With r²SCAN+D3(BJ), we obtain for sulfur(IV) oxide (SO2) (space group #41) (at 0.5 GPa) a calculated bandgap of 2.76 eV.